Calculated properties

Calculations on Si3Ge7 (#160) with B1WC yield a calculated smallest direct gap of 1.256 eV.
With LDA, we obtain for zirconium diselenide (ZrSe2) (#166) (at a pressure of 4 GPa) a volume of 22.8 Å³ per atom.
With PBEsol, we obtain for ScSr2PO6 (#139) (in the unit cell of Sr2ScSbO6) a calculated smallest direct gap of 3.127 eV.
With PET-MAD-S 1.6 (machine-learned potential), we obtain for strontium indium aluminum telluride (SrInAlTe4) (#125) a bulk modulus of 25 GPa.
With AM05, we obtain for Sn4ZnSeTe4 (#107) a volume of 28.7 Å³ per atom.
As measured, unstrained SnO2 (P42/mnm) has a band gap of 3.47 eV (298 K). Calculations on rutile tin dioxide (#136) (biaxially strained by +3.6% in the (110) plane, cell otherwise fixed) with HSE06 yield a calculated smallest direct gap of 1.907 eV.
Calculations on ScRuNiAl intermetallic (#216) with r²SCAN yield an elastic constant C44 of 88.92 GPa, a Poisson's ratio (Hill average) of 0.270, a longitudinal speed of sound in a polycrystal of 6.445 km/s, a transverse speed of sound in a polycrystal of 3.618 km/s and an elastic Debye temperature of 495.9 K.
Calculations on RuAl2 (Pnma) with PBEsol (remark: without LO-TO splitting) yield a highest zone-center phonon of 428 cm⁻¹.
With HSE06, we obtain for Sr5Se4Te (#71) (in the unit cell of Ba5Se4Te) a calculated band gap of 2.89 eV.
Calculations on aluminum phosphide (AlP) (#136) (under biaxial strain of +1.5% in the (100) plane) with PET-OMat-S+D3(BJ) (machine-learned potential) yield a volume of 21.0 Å³ per atom.
With PET-OMAD-S (machine-learned potential), we obtain for magnesium molybdenum nitride (MgMoN2) (#194) (under biaxial strain of +1.5% in the (10-10) plane) an energy relative to the unstrained cell of 7.412 meV/atom and a mean in-plane stress, positive in tension of 7.951 GPa.
With r2SCAN+D3(BJ)-ATM, we obtain for Y2CuAgSn intermetallic (#6) a calculated band gap of 0.00 eV.
Calculations on HfTiB4 (P6/mmm) with r²SCAN yield an elastic constant C33 of 464.9 GPa, an elastic constant C44 of 265.8 GPa, a Poisson's ratio (Hill average) of 0.124, a longitudinal speed of sound in a polycrystal of 8.649 km/s, a transverse speed of sound in a polycrystal of 5.665 km/s and an elastic Debye temperature of 881.8 K.
With r²SCAN, we obtain for Pb2GaAlZn4Ba2 (#38) a volume of 24.8 Å³ per atom.
With r²SCAN, we obtain for Na2Cs2OAt2 (#139) (remark: doubtful) a hole mass (harmonic mean over directions) of 2.079 m_e.
Calculations on hafnium diselenide (HfSe2) (#166) with rVV10 (remark: without LO-TO splitting) yield a highest zone-center phonon of 205 cm⁻¹.
With r2SCAN+D3(BJ), we obtain for Ti4HfS4Se6 (#156) a formation energy of -1.44 eV per atom.
With r2SCAN+SOC, we obtain for rhodium platinum boride (RhPt3B4) (#21) (remark: doubtful: it includes the strain energy of another functional's geometry) an energy of mixing from PtB and RhB in the I4/mmm structure of -24.26 meV/atom.
Calculations on barium scandium oxide (Ba3Sc2O6) (#139) with HSE06 yield a calculated smallest direct gap of 3.438 eV.
Calculations on Cu2AuIn2 intermetallic (#156) with SCAN (remark: doubtful: it includes the strain energy of another functional's geometry) yield a formation energy of -0.16 eV per atom.
Calculations on gallium aluminum selenide (Ga7AlSe8) (#156) with r2SCAN+D3(BJ) (remark: without LO-TO splitting) yield a highest zone-center phonon of 420 cm⁻¹.
With HSE06, we obtain for zirconium tin oxide (ZrSnO4) (#88) a calculated band gap of 5.01 eV.
With r²SCAN, we obtain for MoNb6In intermetallic (#200) an electron-phonon coupling constant λ of 0.488 and an electrons' mean free path at 300 K of 3.135 nm.
Calculations on PdO2 (R-3m) with LDA+U yield an electron effective mass of 0.76 electron masses.
With rigid-ion Morse (force field), we obtain for ZnSc2GeO6 (#146) a bulk modulus of 174 GPa.
Calculations on NbS2IBr (P-1) with rVV10 yield a formation energy of -1.00 eV per atom.
Calculations on TiRuPtAl intermetallic (#216) with PBEsol (remark: without LO-TO splitting) yield a highest zone-center phonon of 305 cm⁻¹.
With PBEsol, we obtain for ScGaAl2N4 (Pmm2) (+4.5% biaxial strain in the (001) plane) a volume of 11.8 Å³ per atom.
Calculations on AuLaSrSTe2 (#63) with PET-OMAD-S+D3(BJ) (machine-learned potential) yield a volume of 26.5 Å³ per atom.
Calculations on GeSiO4 (#9) with HLE16 yield a mean electronic relative permittivity of 2.179 and a long-wavelength refractive index (mean over directions) of 1.476.
With optB86b-vdW, we obtain for cesium lead fluoride (CsPb2F5) (#139) (ε = +1.6% along [100], all other strain components zero) a calculated band gap of 3.71 eV.
Calculations on Zr6ZnAg intermetallic (#200) with r²SCAN yield a density of 7.126 g/cm³, a mean distance to the nearest neighbour of 2.834 Å, a lattice constant a of 5.517 Å and a mean distance from the Zn site to its 12 nearest neighbours of 3.082 Å.